Pb2HfO6 (#60) by HSE06 → calculated Eg^dir 2.19 eV, calculated Eg (with SOC) 2.20 eV, D_calc 9.71 g cm⁻³, energy relative to competing phases 23 meV/atom
La2Mn3O9 (#165) by HSE06 → calculated Eg^dir 2.21 eV
NaBiSiO5 (#33) by HSE06 → calculated Eg^dir 2.88 eV
Mn3Re2O10 (#166) by r2SCAN+rVV10 → calculated Eg^dir 0.76 eV